## uncovered rutile SnO2(110) surface, recoil ejection of Sn from the surface, kick along the outward normal to the Sn atom, which has 5 Sn-O bonds to the surface and lies 1.59 Å below the highest atom, 1.29 nm² cell at 0 K
HSE06 on r²SCAN geometries results
remark: not checked against measurements
ΔE for removal of neutral Sn to infinity (all atoms frozen): 15.48 eV

## Mg substituting for Ti at the (131) twin boundary in C54 TiSi2, substituting for Ti 1.3 Å from the boundary plane, one solute atom per 0.73 nm², with a the shortest axis and c the longest
r2SCAN results
remark: not checked against measurements
solute binding energy relative to a substitutional site in bulk TiSi2, negative if bound: -0.11 eV

## the reactant complex of the gas-phase protolysis Nb(N(CH3)2)5 + CH3CH(CH3)OH → Nb(CH3CH(CH3)O)(N(CH3)2)4 + HN(CH3)2, singlet
ωB97M-V//ωB97X-D3(BJ) results
remark: not checked against measurements
relative enthalpy at 298 K (vs. separated reactants): -30.8 kJ/mol

## substitutional C on the Si site near the interface of SiO2 on the polar faces of 4H-SiC, model 3, 1.6 Å into the 4H-SiC from interface 2, the C face, (000-1), of 4H-SiC against SiO2, at a site bonded to 4 C
HSE06 results
remark: one site in one model
total spin magnetization in charge state 0: 0.00 μB
C–C bond length, the shortest bond of the C atom, in charge state 0: 1.565 Å
q_IAO(C), charge state 0: 0.03 e

## ZnEt2 adsorbed on β-Si3N4(0001) with 6.0 Cl and 6.0 NH per nm², coverage 0.67 per nm², intact
ωB97M-V//r²SCAN+rVV10 results
remark: not checked against measurements; at best metastable, as a reacted form is lower in r2SCAN+rVV10
adsorption energy (negative if bound): -0.47 eV

## Ca-Ge co-doped wurtzite AlN with 16.7% Ca and 16.7% Ge on the cation sites, stress-free, one quasi-random Al32Ca8Ge8N48 cell
HSE06 on r²SCAN+rVV10 geometries results
remark: this method missed its lab check
theoretical bandgap (counting any defect levels): 2.9 eV

## amorphous oxide of In and Zn in the atomic ratio 5:1, In atom (bonded to 6 O; 3.62 Å from the defect) at interstitial H (charge +1; as a hydroxyl; nearest metals Zn at 2.4 Å, In at 2.7 Å, In at 2.8 Å, In at 3.0 Å and In at 3.5 Å)
r2SCAN results
remark: not checked against measurements; a learned potential made the glass; without the cell's charged background, about 0.2 eV higher per unit of positive charge; with the core hole its sign may differ
ΔEB(In 1s, initial state) with respect to the pristine-film In average: -0.13 eV
ΔEB(In 1s, initial state) with respect to the same site in the defect-free cell: 0.00 eV

## hydroxyl-covered MgO(111) with a starting bridging OH coverage of 13.1 nm⁻², after ligand exchange of 6.6 OH per nm² for F, reaction OH(surface) + HF(g) → F(surface) + H2O(g), 0.92 nm² cell
(RPA+rSE)@PBEsol//r²SCAN+rVV10 results
remark: not checked against measurements
average ΔE of reaction over the coverage range from zero to the present coverage: -0.84 eV

## hydroxylated monoclinic ZrO2(001) (7.5 nm⁻² bridging OH), etch step *Zr + *OH + HF(g) + H2O(g) → *Zr-F + H2O(g) + H2O(g) (HF turning OH into H2O, with H2O as the proton's relay), 1.07 nm² cell
r²SCAN+rVV10 results
remark: not checked against measurements; a better way to the gas may need less; the barrier may be largely the molecule's release from another site
overall reaction barrier, taken as the greatest climb from any state to a later one on the energy profile including desorption: 1.82 eV

## F-decorated V_N near the interface between Si3N4 and the polar Al0.25Ga0.75N surfaces, 3.9 Å into the Al0.25Ga0.75N from interface 1, the metal face, (0001), of Al0.25Ga0.75N against Si3N4
HSE06 results
remark: one site in one model; shallow levels aren't counted
charge state with minimum formation energy at the Al0.25Ga0.75N VBM: 2 e
stable charge q at the Al0.25Ga0.75N conduction-band edge Fermi level position: 0.00 e

## Co interstitial in a-Ta2O5, Fermi level at mid-gap
r2SCAN results
remark: not checked against measurements; a learned potential made the glass
charge state with the lowest formation energy: 2 e

## PtCl2(CO)2* → PtCl(CO)2* + Cl* elementary reaction on Si-terminated PtSi ((011) facet, axes b < a < c) with an Si precoverage of 15.8 per nm², 1.58 nm² cell
harmonic transition-state theory on rev-vdW-DF2 results
remark: this method missed its lab check on clean surfaces' barriers; the barrier may be too high, as the path starts above the reactants' lowest state; the saddle has no imaginary mode on a rigid slab; the search may have missed a lower arrangement of the layer; the saddle is mainly another motion than the bond's breaking; may be too fast, as any rise to the separated fragments isn't counted
log10 of the fraction of gas-phase collisions with the surface that lead to reaction at 300 °C: 0.0

## reactant complex of the gas-phase ligand exchange ScCp2Cl + SiH3N(CH3)2 → Sc(N(CH3)2)Cp2 + SiH3Cl, singlet
ωB97M-V//ωB97X-D3(BJ) results
remark: not checked against measurements
relative enthalpy at 298 K (vs. separated reactants): -64.7 kJ/mol

## F-containing Σ = 17 (530)[001] symmetrical tilt boundary in BCC W, substituting for W, 1.14 solute atoms per nm²
r²SCAN + Landauer transport results
remark: this method missed its lab check on pure metals' clean boundaries; may not be converged
added area-specific resistance vs. the undoped boundary: -0.13 fΩ m²
specific resistance: 1.41 fΩ m²
mean electron reflection probability: 54.2 %
Landauer conductance per unit cross-sectional area: 0.3842 ×10¹⁵ S/m²

## adlayer of acac on Ir(100), 1.86 nm² cell, acac: acetylacetonate
rev-vdW-DF2 results
remark: at best metastable in rev-vdW-DF2; lies above a mixture of thinner and denser layers in rev-vdW-DF2
Φ at 3.8 adsorbates per nm²: 3.28 eV
average QTAIM (Bader) charge per adsorbate at 3.8 nm⁻²: -0.59 e

## clean GaAs(111)B-(2×2) surface, reaction H2S(g) → SH* + H* (dissociative adsorption) at two atoms of one trimer (bare As and bare As), 1.66 nm² cell
HSE06-D3(BJ)//r²SCAN+rVV10 results
remark: r2SCAN+rVV10 missed its lab check on barriers
surface reaction barrier from the adsorbed reactant, E_act: 1.83 eV
energy of the transition state above the separated reactants: 1.50 eV
overall energy barrier (largest rise from any state to a later one): 1.83 eV

## 3C-GaP, substitutional Ru impurity at the Ga site (Ru_Ga), charge -1, spin 1, about C3v symmetry, nucleus: P with 1 Ru at 2.30 Å and 3 Ga at 2.33 to 2.37 Å, 2.3 Å from the atom with the most spin, mean of 3 alike
DD-PBE0 on HSE06 geometries results
remark: the ground state is unsure
Voronoi spin population of the atom: 0.126 electrons

## reaction MoCpN(CO)* → MoCpN* + CO* on Mo(110) precovered with 10.7 O per nm², 1.12 nm² cell
harmonic transition-state theory on RPBE//rev-vdW-DF2 results
remark: the layer rearranges into a higher form than its reference, and a lower one may exist; the layer has a lower arrangement that the search missed; the barrier may be far too high, as the path may not begin at the reactant's lowest pose
log10 of the forward rate constant in s⁻¹ at 200 °C: -1.5
log10 of the forward rate constant in s⁻¹ at 300 °C: 1.1
log10 of the forward rate constant in s⁻¹ at 400 °C: 2.9

## Ru(cyclo[CH2CHCHCHCHCH])* → Ru* + cyclo[CH2CHCHCHCHCH]* on Al/Ru-terminated RuAl(110)
RPBE//rev-vdW-DF2 results
remark: this method puts whole depositions too far uphill; an adsorbate's ring lies on the surface, and has nearly left its metal
reaction energy for separately adsorbed reactants and products: 0.34 eV

## In-Ga-Zn oxide (amorphous, 2:3:1 metal atomic ratio), Zn atom (bonded to 4 O; to 5 O without the defect; 3.85 Å from the defect) at an O vacancy (charge +2; the missing O was bonded to 1 In and 2 Ga; nearest metals Ga at 2.2 Å, In at 2.2 Å, Ga at 2.8 Å, Zn at 3.0 Å and In at 3.1 Å)
HSE06 on r²SCAN geometries results
remark: such values missed their lab check; a learned potential made the glass
zinc-67 quadrupolar coupling C_Q: 27.2 MHz

## clean InP(110), reaction Te (adatom) + P (top layer) → Te (top layer) + P (adatom) (an adatom's exchange into the top layer), 1.47 nm² cell
HSE06-D3(BJ)//r²SCAN+rVV10 results
remark: not checked against measurements
forward activation energy: 1.09 eV
reverse activation barrier Ea(rev): 0.75 eV

## In-Ga-Zn oxide (amorphous, 5:1:3 metal atomic ratio), Ga atom (neighbours O at 1.79, 1.83, 1.83 and 1.87 Å; nearest metal Zn at 3.07 Å), defect-free, quenched sample 5
r²SCAN ΔSCF results
remark: not checked against measurements; a learned potential made the glass
Ga 2p chemical shift in binding energy, referenced to the average of all Ga sites in the defect-free film: -0.40 eV

## a P vacancy near the interface of Al2O3 on In-terminated InP(001), 1.9 Å into the InP from interface 2, the lower cation-terminated (001) face of InP against Al2O3, at a site bonded to 4 In
HSE06 results
remark: one site in one model
total spin magnetization in charge state 0: 1 μB
shortest In-In distance across the vacancy in charge state 0: 3.01 Å
max. Hirshfeld spin per atom (In, q = 0): 0.25 μB

## shorted Hf0.5Zr0.5O2 FeCAP (Pca21 phase, (001) orientation) with RuAl(110) on both sides, 8 cation planes thick, ordered alloy, CsCl-type RuAl strained to fit the film, abrupt single-domain model, polarization counted from cubic fluorite, with 1/2 H added for each outermost cation at its top interface, polarized toward the top interface
PBEsol on r²SCAN+rVV10 geometries results
remark: the same calculation in HSE06 missed its lab check
n-type SBH (polarization away from the interface): 1.40 eV
electron SBH at the interface on the head side of the polarization vector: 1.67 eV
hole injection barrier at the electrode from which the polarization points away: 2.65 eV
depth of the valence-band maximum below the electrode Fermi level (P toward the interface): 2.38 eV

## Ni at the coincidence interface of Mo(110) with N-terminated TiN(111), one solute atom per 0.98 nm², matched at 14:13 surface cells, rotated by 0.8°, TiN strained by 0.2% and -2.7%
RPBE results
remark: the same calculation in r2SCAN missed its lab check; an idealized interface, with no sites tried inside the TiN; the fracture surfaces are metastable
Rice-Wang strengthening energy per solute atom (positive = strengthening, negative = embrittling), solute remaining on the Mo surface: -0.57 eV

## amorphous In-Ga-Zn oxide (In:Ga:Zn = 2:1:1), In atom (bonded to 5 O; 3.04 Å from the defect) at interstitial H (charge +1; as a hydroxyl; nearest metals Zn at 2.6 Å, In at 2.7 Å, In at 3.0 Å, In at 3.0 Å and In at 3.0 Å)
r2SCAN results
remark: not checked against measurements; a learned potential made the glass; includes a lasting rearrangement of the glass; without the cell's charged background, about 0.2 eV higher per unit of positive charge; with the core hole its sign may differ
ΔEB(In 1s, initial state) with respect to the pristine-film In average: -0.22 eV
ΔEB(In 1s, initial state) with respect to the same site in the defect-free cell: -0.11 eV

## MoSi2 (I4/mmm), vacancy-mediated In diffusion, on Si's site, paired with a vacancy of Si, rich limits set by the pure elements or spontaneous vacancies, ignoring other compounds
r2SCAN results
remark: this method missed its lab check; may not be converged with the cell's size; diffusion in real samples may be far faster
Ea for diffusion, equilibrium cv, Mo-rich: 2.35 eV
Ea for diffusion, equilibrium cv, Si-rich: 3.05 eV

## Ni-site Cu at the commensurate NiAl(110)/3C-SiC(111) heterointerface, Si-terminated on the SiC side, most stable site, one solute atom per 1.16 nm², matched at 10:14 surface cells, rotated by 10.9°, SiC strained by 1.4% and -0.6%
r2SCAN results
remark: an idealized interface, with no sites tried inside the SiC
Voronoi atomic volume of segregated Cu: 13.6 Å3

## amorphous oxide of Ga and Zn in the atomic ratio 1:1, O atom (bonded to 3 Ga; 2.84 Å from the defect) at an O vacancy holding one H (charge -1; as H on metal; the missing O was bonded to 1 Ga and 3 Zn; nearest metals Ga at 1.8 Å, Zn at 2.6 Å, Zn at 2.6 Å, Zn at 2.7 Å and Ga at 2.8 Å)
LAK on r²SCAN geometries results
remark: such values missed their lab check; a learned potential made the glass; metals trap two of the electrons; includes a lasting rearrangement of the glass
¹⁷O QCC (C_Q): 5.68 MHz

## solid Sm(C5H4SiMe3)3 (C5H4SiMe3 has SMILES C[Si](C)(C)c1cc[cH-]c1), molecular crystal, space group Pbca, 8 formula units per primitive cell
rev-vdW-DF2 results
density ρ: 1.439 g/cm^3
minimum lattice parameter, min(a, b, c): 8.211 Å
second-smallest lattice parameter, median(a, b, c): 21.922 Å
length of the longest crystallographic axis: 28.841 Å

## isolated Sb atom on 2×1-reconstructed Si(100) with each dimer atom capped by one Cl
transition-state theory on r²SCAN+rVV10 results
remark: this method missed its lab check on barriers; the adatom is metastable, as it's lower once it enters or rearranges the surface; only a scale, as the barrier is under 3 kT
single-path hopping rate in the most favourable direction at 25 °C: 1.4e+11 s⁻¹
single-path hopping rate in the most favourable direction at 100 °C: 1.9e+11 s⁻¹
single-path hopping rate in the most favourable direction at 250 °C: 2.6e+11 s⁻¹
single-path hopping rate in the most favourable direction at 400 °C: 3e+11 s⁻¹

## TaC (Fm-3m), Br trapped at a vacancy of C, Br next to 6 Ta and 12 C
r2SCAN results
remark: rough, from a coarse k-mesh
relaxation volume ΔV_rel: 15.7 Å3